We ran r²SCAN on GaAl2BP4 (R3m) (using the GaAl2BAs4 cell parameters) and found that its frequency of the lowest Γ-point optical mode (negative values denote imaginary frequencies) is 83.24 1/cm.

We ran r²SCAN+rVV10 on YMn2SnSi (Cmcm) and found that its formation energy from the elements is -0.48 eV/atom.

We ran HSE06 on LuTaGe4 (Amm2) and found that its density of states within about 0.2 eV of the Fermi energy is 0.207 states/eV per atom.

When MgHfAs2 (C2/m) is calculated with PBEsol, the volume is 20.1 Å3/atom.